[DFT (LDA)] CrSe (space group No. 129): energy of formation = -0.3 eV per atom
[r2SCAN+U] FeSiO3 (space group C2/c): net moment = 0.0 μB per atom
[r2SCAN+rVV10] ZnIr₂S₄ (space group No. 227): density = 7.77 g/cm³, energy above competing phases = 18 meV/atom, cohesive energy = 4.80 eV/atom
[the learned potential PET-OMATPES, at its own relaxed structure and not DFT's] CoMn₂F₆ (space group No. 10): volume in a learned potential, at its own relaxed structure = 12.27 Å³ per atom, formation energy in a learned potential, at its own relaxed structures = -2.654 eV per atom, energy above rivals in a learned potential, at its own relaxed structures = 56 meV per atom
[DFT-r2SCAN] B20 ReSi: density = 13.13 g/cm³, cohesive energy = 6.40 eV/atom, states at Fermi level = 0.62 per eV per atom [lab value: density = 13.07 g/cm³ (FeSi type)]
[r2SCAN+U] LiBaMnO₃ (space group No. 12): energy of formation = -2.2 eV per atom
[r2SCAN+rVV10] GeAs₂Te₄ (space group No. 160): energy of formation = 0.0 eV per atom
[DFT-r2SCAN] CsKTeI₄ (space group No. 2): energy of formation = -1.1 eV per atom
[r2SCAN+U] LiFeF₄ (space group No. 65): density = 3.55 g/cm³, energy above competing phases = 19 meV/atom
[DFT-PBE] Ni₆AlSe₂ (space group No. 119): bulk modulus = 128 GPa
[DFT-PBE] Rb₄OBr₂ (space group No. 139): density = 3.21 g/cm³, energy above competing phases = 0 meV/atom, cohesive energy = 2.70 eV/atom
[DFT-PBE] ordered Hf₁.₅Ti₀.₅Ni (space group No. 42): volume = 17 Å³ per atom